Simulation summary

| Formula | Case | Functional | Remark | Result |
|---|---|---|---|---|
| SiHOC(CH3)(CHC(CH3)(O))/Rh(111) | - | rev-vdW-DF2 | this method missed its lab check | E_form using CH4, H2O, SiH4 and H2 gases as references 1.93 eV |
| BNB adsorbed on Ir(211) | - | RPBE//rev-vdW-DF2 | the same calculation in rev-vdW-DF2 missed its lab check | ΔE_f (vs. BH3(g), NH3(g), H2(g)) -2.66 eV |
| self-trapped holes (a peroxide at charge +2) in amorphous In-Zn oxide (In:Zn = 1:2) | on atoms within a few Å of an O site at the top of the valence band, originally bonded to Zn at 1.87 Å, Zn at 1.90 Å, Zn at 1.92 Å, Fermi level at the conduction band minimum, against the perfect film | DD-PBE0 | a learned potential made the glass; not checked against measurements, and a related check on crystals missed; one site in one model | formation energy of the defect in the +2 charge state 3.06 eV |
| Al(N(CH3)2)Cp adsorbed on Al/Ir-terminated IrAl(110) | - | optB88-vdW//rev-vdW-DF2 | the same calculation in rev-vdW-DF2 missed its lab check | formation energy referenced to solid Al and gas-phase CH4, NH3 and H2 4.33 eV |
| Ta(N(CH3)2)N adsorbed on N-terminated ε-TaN(10-11) | - | optB88-vdW//rev-vdW-DF2 | the same calculation in rev-vdW-DF2 missed its lab check | formation energy referenced to solid Ta and gas-phase CH4, NH3 and H2 -0.76 eV |
| Mo(C2H4)Cl4 on the (110) surface of molybdenum | - | rev-vdW-DF2 | this method missed its lab check; some starts fell apart, so it may be short-lived | formation energy referenced to solid Mo and gas-phase CH4, HCl and H2 -4.59 eV |
| CH2N adsorbed on the Ni/Si termination of NiSi(111) | - | optB88-vdW//rev-vdW-DF2 | the same calculation in rev-vdW-DF2 missed its lab check | ΔE_f (vs. CH4(g), NH3(g), H2(g)) 0.47 eV |
| c-CH2CHCHCHCHCH/Ru(10-15) | - | optB88-vdW//rev-vdW-DF2 | the same calculation in rev-vdW-DF2 missed its lab check | E_form using CH4 gas and H2 gas as references 3.79 eV |
| O-site N dopant in amorphous InGaZnO (In/Ga/Zn = 1/1/2) | arithmetic mean of 3 sites, each with 2 In and 2 Zn adjacent to the defect anion, E_F at the CB edge, μ set by ½N2 and ½O2 | HSE06 | a learned potential made the glass; not checked against measurements, and a related check on crystals missed | formation energy of the defect in the -1 charge state 3.72 eV |
| SiN(CH3)2 adsorbed on Si-terminated C54-TiSi2(111) | - | rev-vdW-DF2 | this method missed its lab check | E_form using CH4, NH3, SiH4 and H2 gases as references 1.15 eV |
| Ti(NH2)Cl3 adsorbed on the N/Ti termination of TiN(100) | - | RPBE//rev-vdW-DF2 | the same calculation in rev-vdW-DF2 missed its lab check | formation energy referenced to solid Ti and gas-phase HCl, NH3 and H2 -6.06 eV |
| low-density amorphous InGaZnO4 (mass density 5.24 g/cm³) containing an O_i defect | at a site where it rests at charge 0 as a peroxide ion, with O bonded to Zn at 2.11 Å, In at 2.21 Å, and O bonded to Ga at 1.90 Å, In at 2.25 Å, Fermi level at the conduction band minimum, against ½O2 | HSE06 (relaxed in HSE06) | a learned potential made the glass; not checked against measurements, and a related check on crystals missed; one site in one model | formation energy of the defect in the 0 charge state 0.89 eV; formation energy of the defect in the -1 charge state 0.07 eV |
| CH3CH2CH2CH2 on the (111) surface of platinum | - | RPBE//rev-vdW-DF2 | the same calculation in rev-vdW-DF2 missed its lab check | E_form using CH4 gas and H2 gas as references 3.19 eV |
| O vacancy in the near-interface region of crystalline monoclinic HfO2(001) on amorphous SiO2 | 6.2 Å into the amorphous SiO2 from interface 1, at a site bonded to 2 Si, Fermi level at the VBM of monoclinic HfO2, against O2 molecules | r²SCAN | one site in one model; includes a wider rearrangement of the stack; not converged with the cell's size; not checked against measurements | formation energy, charge state +2 2.17 eV |
| oxygen interstitial defect in a-In-Zn-O, In/Zn = 1/1 | local structure when q = 0: peroxide unit, O–Zn/O–In = 1.96/2.13 Å for one O and 1.92/2.35 Å for the other, E_C − E_F = 0, energy referred to ½O2 | r²SCAN | a learned potential made the glass; not checked against measurements, and a related check on crystals missed; a single hole may be bound too weakly; one site in one model; a lower form of another sort isn't counted | formation energy of the defect in the -1 charge state 0.23 eV |
| CH3C(C)CH(ads) on Mo3Si(110) with Si termination | - | r²SCAN+rVV10//rev-vdW-DF2 | the same calculation in rev-vdW-DF2 missed its lab check | E_form using CH4 gas and H2 gas as references 4.10 eV |
| O vacancy near the (11-20)-oriented 4H-SiC/SiO2 interface | 2.0 Å into the amorphous SiO2 from interface 1, at a site bonded to 2 Si, Fermi level at the VBM of 4H-SiC, against O2 molecules | HSE06 | one site in one model; the defect moves or rebonds away from this site; a nearby site is lower; a lower state of another sort isn't counted; not converged with the cell's size; not checked against measurements | formation energy, charge state -2 10.69 eV |
| Cl on O's site in amorphous In-Ga-Zn oxide (In:Ga:Zn = 3:1:1) | at an O site originally bonded to Ga at 1.87 Å, In at 2.18 Å, In at 2.25 Å, In at 2.30 Å, Fermi level at the conduction band minimum, against ½Cl2 and ½O2 | DD-PBE0 | a learned potential made the glass; not checked against measurements; one site in one model | formation energy of the defect in the +1 charge state 2.89 eV |
| TiI adsorbed on the Si/Ti termination of Ti5Si3(0001) | - | rev-vdW-DF2 | this method missed its lab check; some starts fell apart, so it may be short-lived | ΔE_f (vs. Ti(s), HI(g), H2(g)) -2.55 eV |
| atomic Ni adsorbed on Al/Ni-terminated NiAl(110) precovered with 5.3 Al(CH3) per nm² | slab area 0.94 × 10⁻¹⁴ cm² per cell | optB88-vdW//rev-vdW-DF2 | the same calculation in rev-vdW-DF2 missed its lab check on clean surfaces | E_form relative to bulk Ni -0.52 eV; adsorption energy relative to that on the clean surface (positive = destabilized) -1.43 eV |
| (O2)_i in a-InGaO (In:Ga = 1:2) | void-edge site that at charge 0 holds triplet O2 bound end-on to Ga, O–Ga = 2.26 Å, distal O not bonded to a metal, Fermi energy at the conduction band bottom, O2 gas as reference | HISS | a learned potential made the glass; not checked against measurements, and a related check on crystals missed; without dispersion; one site in one model | formation energy of the defect in the 0 charge state 1.80 eV; formation energy of the defect in the -1 charge state 0.11 eV; formation energy of the defect in the -2 charge state -0.72 eV |
| AlCp adsorbed on Al-terminated θ-CuAl2(001) | - | RPBE//rev-vdW-DF2 | the same calculation in rev-vdW-DF2 missed its lab check | formation energy (against AlCp(g)) -0.85 eV; ΔE_f (vs. Al(s), CH4(g), H2(g)) 6.37 eV |
| CH3CH2CHCH adsorbed on Si-terminated PtSi(011) (axes b < a < c) | - | r²SCAN+rVV10//rev-vdW-DF2 | the same calculation in rev-vdW-DF2 missed its lab check | E_form using CH4 gas and H2 gas as references 2.81 eV |
| one added water molecule (whole or as two hydroxyls) in amorphous In-Ga-Zn oxide (In:Ga:Zn = 2:3:1) | at a site beside a void where it rests at charge 0 as two hydroxyls, with O bonded to Ga at 1.92 Å, In at 2.26 Å, and O bonded to Ga at 1.85 Å, In at 2.28 Å, Fermi level at the conduction band minimum, against water vapour | HSE06 (relaxed in HSE06) | a learned potential made the glass; not checked against measurements, and a related check on crystals missed; without dispersion; one site in one model | formation energy of the defect in the 0 charge state -1.03 eV |